DFT results

trigonal Al₂In₁₃Ga₉Se₂₄ [P3, trigonal], widely separated impurity pair by HSE12 => calculated widest gap near the Fermi level 1.611 eV, calculated gap between filled and empty levels 1.611 eV
tetragonal NaBGeO₄(100) surface [I4̄, tetragonal], slab thickness = 9.6 Å by HSEsol+SOC => calculated band gap 3.73 eV
rhombohedral Cd₂Zn₅S₇ [R3m, rhombohedral], nitrogen at the sulfur position (site 5 of 7), 1 of 21 replaced by r²SCAN => lattice constant a 3.854 Å, lattice constant c 67.37 Å, mean distance from the doped site to its 4 nearest neighbours 1.981 Å, change in volume per atom -2.377 %
Fe3Al, (10-10) film, about 9 Å thick ({10-10} on the underlying hexagonal axes) by MS-B86bl => calculated band gap 0.00 eV